With DFT-LDA, we obtain for Ca$_4$GeTe$_5$ (I4, No. 79) a volume of 29.2 Å³/atom.

With r2SCAN meta-GGA, we obtain for Pt$_{10}$CuAg (Cm, No. 8) a volume of 15.3 Å³/atom.

Calculations on Hf$_2$Zr$_3$Se$_{10}$ (C2/m, No. 12) with HSE06+D3 yield a volume of 25.8 Å³/atom.

With r2SCAN meta-GGA, we obtain for La$_2$Pd$_6$B (P-3m1, No. 164) a volume of 17.7 Å³/atom.